Relaxed structures from a DFT study of N at the coincidence interface of Rh(111) with O-terminated α-quartz SiO2(0001)

They can include metastable forms and reference structures, such as a clean host or a free molecule. Learned potentials proposed many of the starting structures, and made any amorphous part.

A periodic cell (NO48Rh92Si20), relaxed in r2SCAN with the first 25 atoms held:
161
Lattice="9.4058 2.3273 0 -6.7184 6.982 0 1.2485 0.1723 25.9086" pbc="T T T"
Si 6.759 2.801 22.11
Si -1.368 5.138 22.058
Si 3.538 5.823 22.062
Si 2.086 1.313 22.208
O 3.373 4.377 22.746
O -1.417 3.805 22.944
O 6.399 4.162 22.872
O -1.533 6.417 23.088
O -4.511 6.906 23.083
O 6.554 1.607 23.213
O 1.36 2.375 23.244
O 3.611 6.901 23.314
Rh -2.983 6.443 24.559
Rh 3.714 4.147 24.734
Rh -0.254 1.803 24.829
Rh 5.121 1.808 24.815
Rh 1.062 4.144 24.845
Rh 6.403 4.155 24.824
Rh -0.327 6.392 24.82
Rh 5.032 6.444 24.834
Rh 1.053 8.769 24.837
Rh 3.719 8.832 24.817
Rh 2.431 1.874 24.937
Rh -1.655 4.065 24.865
Rh 2.333 6.461 24.858
Rh 2.501 0.882 1.047
Rh 3.819 3.212 1.034
Rh 6.515 3.223 1.038
Rh -2.931 5.537 1.045
Rh -0.223 5.528 1.028
Rh 5.133 5.538 1.043
Rh 1.146 7.876 1.047
Rh -0.203 0.865 1.107
Rh -1.567 3.213 1.103
Rh 1.151 3.218 1.109
Rh 2.471 5.532 1.111
Rh -1.552 7.849 1.113
Rh 3.835 7.87 1.058
Rh 7.841 2.422 3.247
Rh -4.251 4.771 3.23
Rh -0.215 2.43 3.267
Rh 2.475 2.427 3.252
Rh 5.163 2.425 3.269
Rh -1.575 4.754 3.267
Rh 1.123 4.764 3.267
Rh 3.817 4.753 3.251
Rh 6.506 4.753 3.258
Rh -5.588 7.082 3.256
Rh -2.894 7.085 3.285
Rh -0.221 7.075 3.252
Rh 2.469 7.078 3.285
Rh -2.915 3.998 5.441
Rh -0.219 4.001 5.45
Rh 5.152 3.998 5.448
Rh 1.127 1.668 5.455
Rh 3.81 1.669 5.47
Rh 6.498 1.669 5.451
Rh 2.467 3.995 5.45
Rh 7.845 3.989 5.462
Rh -4.255 6.321 5.463
Rh -1.562 6.321 5.46
Rh 1.13 6.329 5.462
Rh 3.806 6.32 5.454
Rh 2.467 8.647 5.46
Rh -0.24 0.906 7.638
Rh -1.573 3.234 7.628
Rh 1.103 3.239 7.646
Rh 6.482 3.225 7.647
Rh -0.222 5.567 7.642
Rh 5.149 5.561 7.607
Rh 2.455 0.897 7.663
Rh 3.793 3.226 7.652
Rh -2.906 5.562 7.672
Rh 2.46 5.562 7.685
Rh -1.568 7.878 7.67
Rh 1.122 7.887 7.66
Rh 3.805 7.887 7.664
Rh -0.274 2.442 9.81
Rh 2.42 2.485 9.801
Rh 5.128 2.471 9.809
Rh -1.566 4.726 9.837
Rh 6.461 4.755 9.829
Rh -5.643 7.111 9.831
Rh -0.225 7.109 9.819
Rh 5.132 7.095 9.798
Rh 7.785 2.43 9.877
Rh 1.122 4.802 9.866
Rh 3.772 4.789 9.85
Rh -3.001 7.085 9.899
Rh 2.466 7.111 9.917
N -3.304 6.883 11.845
Rh 1.067 1.747 11.908
Rh -2.875 3.986 11.926
Rh 5.168 4.049 11.946
Rh 6.425 1.71 12.031
Rh 3.708 1.772 12.028
Rh -0.2 4.022 12.034
Rh 7.82 4.03 12.009
Rh -1.509 6.234 11.972
Rh 3.896 6.486 12.036
Rh 2.352 8.696 12.007
Rh 2.423 4.151 12.054
Rh 1.098 6.424 12.063
Rh -4.747 6.576 12.974
O 3.989 3.325 13.566
O 5.537 6.068 13.687
O 1.252 3.994 13.775
O 5.548 1.366 13.98
O 8.092 4.109 13.965
O 2.849 8.808 14.016
O 0.605 6.51 14.143
Rh -1.408 6.448 14.442
O -3.472 6.218 14.637
Si 4.61 2.45 14.79
Si 1.353 5.234 14.829
Si 9 3.126 14.852
Si -3.422 4.613 14.963
O -1.792 4.554 15.341
O 2.845 5.698 15.262
O 0.875 1.598 15.452
O 3.477 1.748 15.697
O 5.597 3.285 15.753
O 8.141 2.566 16.105
O 0.615 4.835 16.227
O 5.174 6.417 16.243
Si 2.089 1.498 16.502
Si 3.645 6.037 16.633
Si -0.887 4.593 16.742
Si 6.69 2.645 16.777
O -0.5 8.135 17.18
O -4.726 7.064 17.28
O -1.092 3.17 17.428
O 3.075 7.303 17.462
O 1.974 2.641 17.629
O 3.59 4.742 17.575
O -1.369 5.784 17.727
O 6.704 3.546 18.104
Si 3.776 8.508 18.298
Si -0.912 7.191 18.424
Si 2.639 3.816 18.494
Si 7.396 4.898 18.623
O 9.298 2.351 19.013
O 6.258 5.947 19
O 1.433 4.651 19.155
O -2.129 7.845 19.265
O 0.348 6.981 19.414
O 4.733 7.969 19.474
O 3.57 3.25 19.664
O -1.062 2.288 19.893
Si 1.064 5.787 20.239
Si 5.688 6.887 20.173
Si 9.118 3.266 20.34
Si 4.38 2.056 20.36
O 5.824 2.582 20.816
O 1.191 1.256 20.875
O -2.506 5.301 20.926
O 2.365 6.294 21.036
O 4.898 5.971 21.219
O 0.06 5.193 21.331
O 8.281 2.618 21.555
O 3.583 1.592 21.682

A slab (NO48Rh92Si20, net moment 4 μB), relaxed in r2SCAN with the first 25 atoms held:
161
Lattice="9.4058 2.3273 0 -6.7184 6.982 0 0 0 39.36" pbc="T T F"
Si 6.759 2.801 15.211
Si -1.368 5.138 15.159
Si 3.538 5.823 15.162
Si 2.086 1.313 15.308
O 3.373 4.377 15.846
O -1.417 3.805 16.044
O 6.399 4.162 15.973
O -1.533 6.417 16.189
O -4.511 6.906 16.183
O 1.36 2.375 16.344
O -0.164 8.589 16.314
O 3.611 6.901 16.414
Rh -2.983 6.443 17.659
Rh 3.714 4.147 17.835
Rh -0.254 1.803 17.93
Rh 5.121 1.808 17.916
Rh 1.062 4.144 17.946
Rh 6.403 4.155 17.924
Rh -0.327 6.392 17.92
Rh 5.032 6.444 17.935
Rh -5.687 6.505 17.917
Rh 1.053 8.769 17.938
Rh 2.431 1.874 18.037
Rh -1.655 4.065 17.965
Rh 2.333 6.461 17.959
O -1.007 1.523 6.525
O 3.759 2.568 6.522
O -4.147 4.895 6.54
O 0.38 6.108 6.5
O 3.198 3.74 7.47
O -4.701 6.044 7.518
O -0.066 7.269 7.523
O -1.518 2.644 7.561
Si 0.858 6.036 8.043
Si -0.591 1.414 8.086
Si 4.126 2.56 8.099
Si -3.802 4.829 8.119
O 2.367 6.278 8.492
O 0.896 1.686 8.586
O 5.584 2.907 8.635
O -2.352 5.136 8.696
O 3.456 1.51 9.122
O 8.156 2.642 9.066
O 0.229 5.002 9.105
O 4.897 6.104 9.116
Si 1.97 1.363 9.743
Si 6.691 2.545 9.748
Si 3.394 5.96 9.692
Si -1.22 4.814 9.791
O 3.217 4.478 10.315
O -4.935 6.85 10.319
O -0.268 8.047 10.334
O -1.295 3.298 10.352
O 3.127 7.01 10.893
O 1.786 2.4 10.975
O 6.606 3.58 10.986
O -1.406 5.822 11.042
Si -5.677 6.042 11.511
Si -2.098 2.58 11.568
Si 2.478 3.737 11.56
Si -0.884 7.244 11.598
O -3.244 3.576 12.082
O 1.358 4.684 12.22
O 2.532 9.228 12.166
O -2.122 8.009 12.3
O 3.555 3.381 12.708
O -4.617 5.714 12.672
O 0.302 7.034 12.678
O -1.087 2.245 12.791
Si -3.703 4.544 13.283
Si -0.312 0.957 13.398
Si 4.353 2.175 13.425
Si 1.047 5.782 13.368
O 5.796 2.666 13.923
O 1.147 1.296 13.987
O -2.452 5.267 13.986
O 2.384 6.27 14.119
O 4.922 5.985 14.36
O 0.097 5.159 14.496
O 8.267 2.674 14.642
O 3.553 1.639 14.726
Rh 5.075 3.372 20.046
Rh 7.77 3.383 20.047
Rh 1.031 5.69 20.042
Rh 1.056 1.028 20.119
Rh 3.758 1.039 20.055
Rh -3.014 3.374 20.06
Rh -0.312 3.373 20.116
Rh 2.404 3.377 20.123
Rh -4.314 5.703 20.069
Rh -1.671 5.696 20.062
Rh 3.727 5.69 20.122
Rh -0.295 8.009 20.129
Rh 2.404 8.037 20.059
Rh -1.639 2.572 22.272
Rh 1.046 2.576 22.294
Rh 3.738 2.572 22.26
Rh 6.427 2.578 22.286
Rh 9.107 2.569 22.258
Rh -2.987 4.916 22.258
Rh -0.307 4.899 22.286
Rh 2.388 4.909 22.283
Rh 5.077 4.9 22.264
Rh -4.327 7.227 22.271
Rh -1.627 7.231 22.295
Rh 1.044 7.224 22.276
Rh 3.734 7.228 22.298
Rh -0.294 1.802 24.471
Rh 2.398 1.798 24.478
Rh 5.077 1.797 24.48
Rh -1.648 4.13 24.469
Rh 1.048 4.13 24.478
Rh 3.736 4.121 24.467
Rh 6.417 4.126 24.466
Rh -5.67 6.454 24.479
Rh -2.982 6.453 24.474
Rh -0.296 6.451 24.483
Rh 2.39 6.454 24.478
Rh 5.076 6.453 24.476
Rh 1.045 8.782 24.476
Rh 1.048 1.032 26.679
Rh 3.733 1.029 26.674
Rh -2.985 3.339 26.655
Rh -0.309 3.355 26.664
Rh 2.387 3.358 26.684
Rh 5.08 3.35 26.683
Rh 7.775 3.352 26.654
Rh -4.331 5.673 26.686
Rh -1.646 5.683 26.681
Rh 1.052 5.687 26.675
Rh 3.741 5.677 26.685
Rh -0.294 8.014 26.699
Rh 2.396 8.013 26.677
Rh 9.105 2.574 28.844
Rh -0.296 4.906 28.823
Rh -4.324 7.24 28.847
Rh -1.634 2.584 28.852
Rh 1.043 2.588 28.866
Rh 3.731 2.577 28.86
Rh 6.418 2.573 28.864
Rh -2.964 4.914 28.868
Rh 2.386 4.906 28.867
Rh 5.087 4.905 28.86
Rh -1.642 7.227 28.866
Rh 1.042 7.216 28.865
Rh 3.741 7.232 28.857
Rh -0.289 1.746 30.993
Rh 3.743 4.139 31.032
Rh 6.429 4.113 31.014
Rh -5.686 6.447 31.014
Rh -3.045 6.445 31.049
Rh 2.438 6.485 31.001
Rh 5.081 6.455 31.02
Rh 1.043 8.784 31.016
Rh 2.344 1.811 31.066
Rh 5.12 1.84 31.074
Rh -1.695 4.088 31.081
Rh 1.106 4.097 31.091
Rh -0.304 6.51 31.104
N -0.296 4.888 32.069
Rh 3.755 1.039 32.95

A slab (NO48Rh92Si20, net moment 6.2 μB), relaxed in r2SCAN with the first 25 atoms held:
161
Lattice="9.4058 2.3273 0 -6.7184 6.982 0 0 0 39.36" pbc="T T F"
Si 6.759 2.801 15.211
Si -1.368 5.138 15.159
Si 3.538 5.823 15.162
Si 2.086 1.313 15.308
O 3.373 4.377 15.846
O -1.417 3.805 16.044
O 6.399 4.162 15.973
O -1.533 6.417 16.189
O -4.511 6.906 16.183
O 1.36 2.375 16.344
O -0.164 8.589 16.314
O 3.611 6.901 16.414
Rh -2.983 6.443 17.659
Rh 3.714 4.147 17.835
Rh -0.254 1.803 17.93
Rh 5.121 1.808 17.916
Rh 1.062 4.144 17.946
Rh 6.403 4.155 17.924
Rh -0.327 6.392 17.92
Rh 5.032 6.444 17.935
Rh -5.687 6.505 17.917
Rh 1.053 8.769 17.938
Rh 2.431 1.874 18.037
Rh -1.655 4.065 17.965
Rh 2.333 6.461 17.959
O -1.006 1.522 6.525
O 3.76 2.568 6.522
O -4.148 4.896 6.54
O 0.38 6.108 6.499
O 3.198 3.74 7.469
O -4.702 6.044 7.519
O -0.065 7.269 7.523
O -1.517 2.644 7.56
Si 0.858 6.035 8.043
Si -0.591 1.414 8.086
Si 4.126 2.56 8.099
Si -3.802 4.829 8.119
O 2.368 6.277 8.491
O 0.897 1.686 8.586
O 5.585 2.907 8.635
O -2.352 5.136 8.695
O 3.456 1.51 9.123
O 8.156 2.642 9.066
O 0.229 5.002 9.105
O 4.897 6.104 9.116
Si 1.97 1.363 9.743
Si 6.691 2.545 9.748
Si 3.394 5.959 9.691
Si -1.22 4.814 9.791
O 3.217 4.478 10.315
O -4.935 6.85 10.319
O -0.268 8.047 10.334
O -1.295 3.298 10.352
O 3.126 7.009 10.893
O 1.786 2.4 10.976
O 6.607 3.579 10.986
O -1.406 5.822 11.042
Si -5.677 6.042 11.511
Si -2.098 2.58 11.568
Si 2.478 3.737 11.56
Si -0.883 7.244 11.598
O -3.243 3.576 12.082
O 1.358 4.684 12.22
O 2.532 9.227 12.166
O -2.122 8.009 12.3
O 3.555 3.381 12.708
O -4.617 5.714 12.672
O 0.301 7.034 12.678
O -1.087 2.245 12.791
Si -3.703 4.544 13.283
Si -0.312 0.957 13.398
Si 4.353 2.175 13.425
Si 1.047 5.782 13.368
O 5.796 2.666 13.923
O 1.147 1.295 13.987
O -2.452 5.267 13.986
O 2.384 6.27 14.119
O 4.922 5.985 14.36
O 0.097 5.159 14.496
O 8.267 2.674 14.641
O 3.553 1.639 14.726
Rh 5.075 3.373 20.046
Rh 7.771 3.384 20.048
Rh 1.03 5.691 20.044
Rh 1.055 1.028 20.119
Rh 3.757 1.041 20.054
Rh -3.014 3.374 20.057
Rh -0.313 3.372 20.117
Rh 2.404 3.38 20.121
Rh -4.315 5.701 20.073
Rh -1.673 5.695 20.059
Rh 3.727 5.69 20.125
Rh -0.294 8.009 20.127
Rh 2.405 8.038 20.059
Rh -1.638 2.571 22.279
Rh 1.046 2.579 22.291
Rh 3.737 2.573 22.259
Rh 6.425 2.577 22.284
Rh 9.106 2.571 22.26
Rh -2.987 4.916 22.253
Rh -0.306 4.898 22.29
Rh 2.388 4.91 22.284
Rh 5.079 4.901 22.269
Rh -4.327 7.228 22.27
Rh -1.628 7.231 22.291
Rh 1.043 7.224 22.275
Rh 3.733 7.228 22.299
Rh -0.295 1.801 24.489
Rh 2.393 1.8 24.468
Rh 5.078 1.802 24.475
Rh -1.648 4.125 24.464
Rh 1.048 4.129 24.484
Rh 3.736 4.123 24.468
Rh 6.419 4.132 24.475
Rh -5.672 6.452 24.48
Rh -2.986 6.452 24.468
Rh -0.294 6.452 24.48
Rh 2.393 6.457 24.478
Rh 5.078 6.453 24.476
Rh 1.051 8.788 24.467
Rh 3.721 1.033 26.65
Rh 1.048 1.032 26.676
Rh 5.072 3.346 26.683
Rh -2.983 3.351 26.671
Rh -0.298 3.354 26.689
Rh 2.385 3.361 26.676
Rh 7.766 3.351 26.679
Rh -4.321 5.68 26.691
Rh -1.634 5.664 26.654
Rh 1.043 5.692 26.684
Rh 3.736 5.681 26.694
Rh -0.28 8.021 26.664
Rh 2.398 8.014 26.676
Rh -1.638 7.233 28.744
Rh -1.637 2.587 28.863
Rh 1.055 2.57 28.864
Rh 3.731 2.574 28.872
Rh 6.418 2.579 28.88
Rh 9.101 2.58 28.858
Rh -2.979 4.904 28.873
Rh -0.295 4.909 28.88
Rh 2.381 4.909 28.855
Rh 5.084 4.894 28.857
Rh -4.322 7.232 28.874
Rh 1.048 7.237 28.875
Rh 3.743 7.24 28.861
N -1.643 7.231 30.624
Rh -0.295 1.801 31.014
Rh 2.363 1.81 31.041
Rh -1.635 4.102 31.043
Rh 1.073 4.106 31.026
Rh 3.733 4.154 31.025
Rh 6.432 4.164 31.027
Rh -5.706 6.446 31.023
Rh 2.413 6.444 31.027
Rh 5.052 6.44 31.027
Rh 1.068 8.805 31.041
Rh 5.077 1.999 31.374
Rh -3.155 6.353 31.372
Rh -0.126 6.361 31.376
Rh -1.648 7.235 33.17

A slab (NO48Rh92Si20, net moment 2.7 μB), relaxed in r2SCAN with the first 25 atoms held:
161
Lattice="9.4058 2.3273 0 -6.7184 6.982 0 0 0 39.36" pbc="T T F"
Si 6.759 2.801 15.211
Si -1.368 5.138 15.159
Si 3.538 5.823 15.162
Si 2.086 1.313 15.308
O 3.373 4.377 15.846
O -1.417 3.805 16.044
O 6.399 4.162 15.973
O -1.533 6.417 16.189
O -4.511 6.906 16.183
O 1.36 2.375 16.344
O -0.164 8.589 16.314
O 3.611 6.901 16.414
Rh -2.983 6.443 17.659
Rh 3.714 4.147 17.835
Rh -0.254 1.803 17.93
Rh 5.121 1.808 17.916
Rh 1.062 4.144 17.946
Rh 6.403 4.155 17.924
Rh -0.327 6.392 17.92
Rh 5.032 6.444 17.935
Rh -5.687 6.505 17.917
Rh 1.053 8.769 17.938
Rh 2.431 1.874 18.037
Rh -1.655 4.065 17.965
Rh 2.333 6.461 17.959
O -1.007 1.521 6.525
O 3.76 2.567 6.522
O -4.148 4.897 6.542
O 0.381 6.108 6.5
O 3.197 3.739 7.469
O -4.701 6.045 7.521
O -0.064 7.27 7.524
O -1.517 2.643 7.559
Si 0.86 6.035 8.043
Si -0.591 1.413 8.086
Si 4.125 2.56 8.099
Si -3.801 4.83 8.121
O 2.369 6.276 8.491
O 0.896 1.685 8.587
O 5.584 2.908 8.636
O -2.351 5.136 8.696
O 3.456 1.509 9.123
O 8.156 2.641 9.066
O 0.23 5.002 9.106
O 4.898 6.104 9.117
Si 1.97 1.363 9.743
Si 6.69 2.545 9.748
Si 3.395 5.959 9.692
Si -1.219 4.814 9.792
O 3.218 4.478 10.316
O -4.935 6.85 10.319
O -0.269 8.047 10.334
O -1.294 3.297 10.352
O 3.126 7.01 10.893
O 1.786 2.4 10.976
O 6.607 3.579 10.986
O -1.406 5.822 11.043
Si -5.677 6.042 11.511
Si -2.098 2.58 11.568
Si 2.479 3.736 11.56
Si -0.884 7.244 11.599
O -3.243 3.576 12.082
O 1.358 4.684 12.221
O 2.532 9.228 12.166
O -2.123 8.008 12.301
O 3.556 3.381 12.708
O -4.617 5.713 12.672
O 0.302 7.034 12.678
O -1.087 2.246 12.791
Si -3.703 4.544 13.283
Si -0.312 0.957 13.398
Si 4.353 2.175 13.425
Si 1.047 5.783 13.368
O 5.796 2.665 13.923
O 1.147 1.295 13.987
O -2.453 5.268 13.987
O 2.384 6.27 14.119
O 4.922 5.984 14.36
O 0.096 5.159 14.495
O 8.267 2.674 14.642
O 3.553 1.639 14.726
Rh 5.074 3.374 20.044
Rh 7.769 3.385 20.047
Rh 1.03 5.692 20.043
Rh 1.056 1.028 20.119
Rh 3.758 1.041 20.054
Rh -3.015 3.376 20.057
Rh -0.314 3.375 20.117
Rh 2.403 3.379 20.123
Rh -4.313 5.703 20.071
Rh -1.672 5.696 20.062
Rh 3.726 5.691 20.124
Rh -0.295 8.009 20.128
Rh 2.403 8.039 20.06
Rh -1.639 2.573 22.279
Rh 1.046 2.579 22.288
Rh 3.737 2.573 22.259
Rh 6.425 2.578 22.283
Rh 9.105 2.572 22.257
Rh -2.988 4.917 22.254
Rh -0.308 4.901 22.291
Rh 2.387 4.911 22.284
Rh 5.078 4.902 22.264
Rh -4.329 7.228 22.271
Rh -1.63 7.232 22.294
Rh 1.043 7.228 22.279
Rh 3.733 7.228 22.298
Rh -0.295 1.805 24.473
Rh 2.398 1.8 24.477
Rh 5.076 1.801 24.477
Rh -1.649 4.132 24.476
Rh 1.043 4.133 24.477
Rh 3.735 4.124 24.466
Rh 6.417 4.133 24.468
Rh -5.668 6.452 24.475
Rh -2.983 6.454 24.473
Rh -0.3 6.454 24.486
Rh 2.389 6.455 24.479
Rh 5.078 6.454 24.473
Rh 1.041 8.787 24.474
Rh 1.034 1.042 26.659
Rh 3.728 1.03 26.677
Rh -2.98 3.349 26.671
Rh -0.301 3.35 26.69
Rh 2.384 3.363 26.671
Rh 5.075 3.355 26.675
Rh 7.764 3.352 26.665
Rh -4.329 5.684 26.687
Rh -1.636 5.679 26.684
Rh 1.047 5.691 26.682
Rh 3.736 5.683 26.683
Rh -0.291 8.016 26.696
Rh 2.401 8.022 26.659
Rh 9.1 2.585 28.846
Rh 5.084 4.91 28.848
Rh -1.644 7.237 28.843
Rh -1.64 2.608 28.892
Rh 1.053 2.579 28.857
Rh 3.735 2.573 28.859
Rh 6.419 2.586 28.867
Rh -2.981 4.914 28.856
Rh -0.298 4.917 28.864
Rh 2.39 4.91 28.851
Rh -4.332 7.232 28.851
Rh 1.047 7.237 28.855
Rh 3.734 7.239 28.854
Rh -0.29 1.804 31.009
Rh 2.392 1.787 31.018
Rh 5.075 1.886 31.03
Rh 1.096 4.102 31.003
Rh 3.73 4.133 31.012
Rh 6.427 4.142 31.017
Rh 5.032 6.425 31.003
Rh -5.69 6.458 31.005
Rh 2.393 6.462 31.008
Rh 1.04 8.787 31.014
Rh -3.071 6.448 31.084
Rh -0.219 6.47 31.094
Rh -1.634 4.062 31.156
N -1.643 5.758 32.206
Rh -1.667 7.418 33.112
